1. monoclinic RhCrV2Ta2 in Pm, #6: AM05 (remark: doubtful: it includes the strain energy of another functional's geometry) formation energy referenced to the Cmmm phases of V4CrRh and Ta4CrRh 30.51 meV/atom